TASK gives an O vacancy close to the o-Hf0.5Zr0.5O2(100)/a-Al2O3 heterointerface (0.7 Å deep in a-Al2O3, measured from interface 1) (remark: one site in one model; a lower structure may be missing; the same calculation in HSE06 missed its lab check) a (+2/+1) charge transition level above the VBM of orthorhombic Hf0.5Zr0.5O2 of 3.94 eV.
DFT-r2SCAN gives Si replacing Hf near the interface of (100)-oriented orthorhombic Hf0.5Zr0.5O2 on amorphous SiO2 (6.3 Å from interface 1 on the orthorhombic Hf0.5Zr0.5O2 side, site coordinated by 7 O) (remark: one site in one model; a metastable level in HSE06; the same calculation in HSE06 missed its lab check) a (+1/0) charge transition level above the VBM of orthorhombic Hf0.5Zr0.5O2 of 0.29 eV, a (0/-1) charge transition level above the VBM of orthorhombic Hf0.5Zr0.5O2 of 4.27 eV and a (-1/-2) charge transition level above the VBM of orthorhombic Hf0.5Zr0.5O2 of 4.22 eV.